Calculated properties

When Zn2AuInTe4 in Pc is calculated with r2SCAN+rVV10, the volume is 30.3 Å³/atom.
When triclinic Li3Sc7Ge4Mo12S42 in No. 1 is calculated with DFT-HSE06, the calculated band gap is 1.63 eV.
When tetragonal intermetallic Sm5Ir3(201) in No. 130 is calculated with DFT-r2SCAN, the surface energy is 1.16 J/m2.
When tetragonal Cu3SiS4 in No. 121 is calculated with DFT-r2SCAN, the density is 4.14 g/cm³, the energy above competing phases is -18 meV/atom, the cohesive energy is 4.05 eV/atom and the states at Fermi level is 0.83 per eV per atom.
When tetragonal dititanium carbide(110) in No. 136 is calculated with DFT-r2SCAN, the surface energy is 2.61 J/m2.
We ran DFT-r2SCAN on orthorhombic Mn2MgLiGeAs in No. 25 and found that its largest atomic moment is 4.05 μB, its magnetisation is 0.00 T and its lead of parallel spins over the best other order is -343 meV per magnetic atom.
We ran r2SCAN+rVV10 on rhombohedral TlSiSe3 in No. 148 and found that its net moment is 0.00 μB/atom.
We ran DFT-r2SCAN on cubic ordered Sr0.25Ca0.75Cl2 in No. 221 and found that its energy of formation is -2.73 eV/atom.
We ran DFT-HSE06 on triclinic osmium molybdenum telluride (OsMo2Te4) in No. 2 and found that its calculated least direct gap is 0.89 eV.
When AuSi2P3 in Cmc21 (gap: own, wavelength: 1310, thickness: 500) is calculated with r2SCAN with independent particles and HSEsol's gap, where absorption reaches 1 per μm (remark: by direct transitions alone, 0.33 eV above the indirect gap), the photon energy at which absorption reaches 1 per μm is 1.73 eV.
We ran r2SCAN+U on VOF in Pnma and found that its energy of formation is -2.81 eV/atom.
We ran r2SCAN+rVV10 on the (110) surface of SmBi3 in Pm-3m and found that its surface energy is 0.60 J/m2.
When the (110) surface of GdAgTi2O6 in Pmn21 is calculated with DFT-r2SCAN, the surface energy is 1.06 J/m2.
When NaMg7V2O9F in P4/mmm is calculated with DFT-r2SCAN, the density is 3.93 g/cm³, the energy above competing phases is 52 meV/atom and the cohesive energy is 5.22 eV/atom.
When BaCrTeO6 in C2 is calculated with DFT-r2SCAN, the bulk modulus is 99 GPa.
When monoclinic Sc(C2H3O3N2)(OH)F in No. 9 is calculated with DFT-HSE06, the volume is 10.0 Å³/atom.